DFT results

r²SCAN gives orthorhombic Pt₃Cu₃Rh₂ (C222) (on the lattice of Rh2Ir3Pt3) an average nearest-neighbor distance ⟨dNN⟩ of 2.707 Å and an average nearest-neighbor distance at the 12-coordinate Cu site of 2.732 Å.
r²SCAN gives tetragonal Ag₂BeGeS₄ (I-42m) (on the lattice of BeAg2SnS4) an average nearest-neighbor distance ⟨dNN⟩ of 2.311 Å and an average nearest-neighbor distance at the 4-coordinate Ge site of 2.277 Å.
r²SCAN predicts that trigonal Hg₆S₄SeTe (P3m1) (-3% uniaxial strain along [11-20], other dimensions held) has an average nearest-neighbor distance ⟨dNN⟩ of 2.574 Å, a shortest bond length from Se to its first coordination sphere of 2.639 Å and a maximum first-shell Se–neighbour separation r_max of 2.662 Å.
PBEsol gives tetragonal CuCoTi₄ (P4/mmm) (on the lattice of Ti4CoAg) an average nearest-neighbor distance ⟨dNN⟩ of 2.674 Å and an average nearest-neighbor distance at the 12-coordinate Cu site of 2.819 Å.
r²SCAN gives tetragonal Zn₃Pt₄Ag (I4/mmm) (on the lattice of MgPt4Zn3) an average nearest-neighbor distance ⟨dNN⟩ of 2.647 Å and an average nearest-neighbor distance at the 12-coordinate Ag site of 2.791 Å.
r²SCAN gives A15 IrNb₃ (+1% uniaxial strain along [111], other dimensions held) an average nearest-neighbor distance ⟨dNN⟩ of 2.656 Å, a shortest bond length from Ir to its first coordination sphere of 2.878 Å and a maximum first-shell Ir–neighbour separation r_max of 2.896 Å.
PBEsol gives TiVO4 (Pmc21) (on the lattice of NbVO4) an average nearest-neighbor distance ⟨dNN⟩ of 1.856 Å and an average nearest-neighbor distance at the 6-coordinate Ti site of 1.986 Å.
r²SCAN predicts that orthorhombic In₂SrO₄ (Ama2) (+1.5% biaxial strain in the (001) plane, other dimensions held) has an average nearest-neighbor distance ⟨dNN⟩ of 2.106 Å, a shortest bond length from In to its first coordination sphere of 2.037 Å and a maximum first-shell In–neighbour separation r_max of 2.078 Å.
r²SCAN predicts that beta-Mo₂N (+3.6% shear strain between [110] and [001]) has an average nearest-neighbor distance ⟨dNN⟩ of 2.095 Å, a shortest bond length from N to its first coordination sphere of 2.095 Å and a maximum first-shell N–neighbour separation r_max of 2.134 Å.
r²SCAN predicts that L12 Rh₃Ti (+3.6% shear strain between [110] and [001]) has an average nearest-neighbor distance ⟨dNN⟩ of 2.670 Å, a shortest bond length from Rh to its first coordination sphere of 2.670 Å and a maximum first-shell Rh–neighbour separation r_max of 2.739 Å.
r²SCAN predicts that an atomically thin sheet of SnGeS₃ (+2% biaxial strain in its plane) has an average nearest-neighbor distance ⟨dNN⟩ of 2.293 Å, a thickness t measured between outermost atomic centres of 7.057 Å, a shortest bond length from S to its first coordination sphere of 2.199 Å and a maximum first-shell S–neighbour separation r_max of 2.246 Å.
r²SCAN predicts that tetragonal RhReHf₂ (P4/mmm) (on the lattice of Hf2MnRh) has an average nearest-neighbor distance ⟨dNN⟩ of 2.754 Å and an average nearest-neighbor distance at the 8-coordinate Re site of 2.747 Å.
HSE06 predicts that orthorhombic ordered Mg₀.₅Cd₀.₅Se (Amm2) (on the lattice of MgCdTe2) has an average nearest-neighbor distance ⟨dNN⟩ of 2.684 Å and an average nearest-neighbor distance at the 4-coordinate Se site of 2.736 Å.
r²SCAN gives orthorhombic CuBa₂P₂ (Cmc2₁) (+1.5% shear strain between [100] and [001]) an average nearest-neighbor distance ⟨dNN⟩ of 2.666 Å, a shortest bond length from P to its first coordination sphere of 2.282 Å and a maximum first-shell P–neighbour separation r_max of 2.319 Å.
PBEsol predicts that triclinic GaMnCuS₃ (P1) (spins up-up-down-down) has an average nearest-neighbor distance ⟨dNN⟩ of 2.276 Å.
r²SCAN predicts that CuAuAgIn (F-43m) (on the lattice of PdAuAgIn) has an average nearest-neighbor distance ⟨dNN⟩ of 2.832 Å and an average nearest-neighbor distance at the 8-coordinate Cu site of 2.832 Å.
HSE06 predicts that rhombohedral Bi₄In₄KRb₃H₄ (R3m) (on the lattice of Rb3KIn4Sb4H4) has an average nearest-neighbor distance ⟨dNN⟩ of 2.346 Å and an average nearest-neighbor distance at the 3-coordinate Bi site of 2.882 Å.
r²SCAN gives MgZnSe2 (P3m1) (+4.5% uniaxial strain along [0001], other dimensions held) an average nearest-neighbor distance ⟨dNN⟩ of 2.532 Å, a shortest bond length from Mg to its first coordination sphere of 2.562 Å and a maximum first-shell Mg–neighbour separation r_max of 2.660 Å.
r²SCAN predicts that Rb2HgSe2 (C2/m) (on the lattice of Cs2HgSe2) has an average nearest-neighbor distance ⟨dNN⟩ of 2.960 Å and an average nearest-neighbor distance at the 8-coordinate Rb site of 3.800 Å.
r²SCAN predicts that cubic Cu₇W (Fm-3m) (on the lattice of WRh7) has an average nearest-neighbor distance ⟨dNN⟩ of 2.703 Å and an average nearest-neighbor distance at the 12-coordinate Cu site of 2.703 Å.
r²SCAN gives orthorhombic In₂Al₃As₃Bi₂ (Imm2) (on the lattice of In2Al3As3Sb2) an average nearest-neighbor distance ⟨dNN⟩ of 2.568 Å and an average nearest-neighbor distance at the 4-coordinate Bi site of 2.742 Å.
HSE06 predicts that rhombohedral Al₃Ga₄SbAs₆ (R3m) (+0.75% shear strain between [11-20] and [0001]) has an average nearest-neighbor distance ⟨dNN⟩ of 2.470 Å, a shortest bond length from As to its first coordination sphere of 2.454 Å and a maximum first-shell As–neighbour separation r_max of 2.483 Å.
HSE06 gives Cs2CuBrCl6 (I4/mmm) (+4.5% shear strain between [001] and [100]) an average nearest-neighbor distance ⟨dNN⟩ of 2.537 Å, a shortest bond length from Cs to its first coordination sphere of 3.706 Å and a maximum first-shell Cs–neighbour separation r_max of 4.069 Å.
HSE06 predicts that 27H-SiC (+1% uniaxial strain along [11-20], other dimensions held) has an average nearest-neighbor distance ⟨dNN⟩ of 1.885 Å, a shortest bond length from Si to its first coordination sphere of 1.884 Å and a maximum first-shell Si–neighbour separation r_max of 1.893 Å.
r²SCAN gives delta-WN (P-6m2) (+4.5% uniaxial strain along [0001], other dimensions held) an average nearest-neighbor distance ⟨dNN⟩ of 2.234 Å, a shortest bond length from W to its first coordination sphere of 2.234 Å and a maximum first-shell W–neighbour separation r_max of 2.234 Å.
r²SCAN predicts that tetragonal Hf₃Pb₄O₁₀ (I4/mmm) (on the lattice of Ba4Hf3O10) has an average nearest-neighbor distance ⟨dNN⟩ of 2.238 Å and a mean first-shell distance ⟨R⟩ for the Pb site of 2.919 Å.
r²SCAN gives monoclinic HgZnCu₄Ge₂S₂Se₆ (Cm) (+3% biaxial strain in the (001) plane, other dimensions held) an average nearest-neighbor distance ⟨dNN⟩ of 2.388 Å, a shortest bond length from Zn to its first coordination sphere of 2.432 Å and a maximum first-shell Zn–neighbour separation r_max of 2.562 Å.
PBEsol gives Fe2IrZn (Cmmm) (spins 120° spiral) an average nearest-neighbor distance ⟨dNN⟩ of 2.565 Å.
HSE06 gives CaMgPH (R-3m) (+2% biaxial strain in the (0001) plane, other dimensions held) an average nearest-neighbor distance ⟨dNN⟩ of 2.288 Å, a shortest bond length from P to its first coordination sphere of 2.557 Å and a maximum first-shell P–neighbour separation r_max of 2.557 Å.
r²SCAN gives orthorhombic BiBa₄I₅ (Immm) (+3.38% shear strain between [010] and [001]) an average nearest-neighbor distance ⟨dNN⟩ of 3.485 Å, a shortest bond length from Bi to its first coordination sphere of 3.489 Å and a maximum first-shell Bi–neighbour separation r_max of 3.589 Å.
PBEsol predicts that tetragonal NiCo₄Fe₅ (P4/m) (+3% shear strain between [100] and [001]) has an average nearest-neighbor distance ⟨dNN⟩ of 2.387 Å, a shortest bond length from Co to its first coordination sphere of 2.381 Å and a maximum first-shell Co–neighbour separation r_max of 2.461 Å.
PBEsol predicts that rhombohedral MoV₂CrO₆ (R3) (-2.4% biaxial strain in the (0001) plane, other dimensions held) has an average nearest-neighbor distance ⟨dNN⟩ of 1.919 Å, a shortest bond length from Cr to its first coordination sphere of 1.901 Å and a maximum first-shell Cr–neighbour separation r_max of 1.964 Å.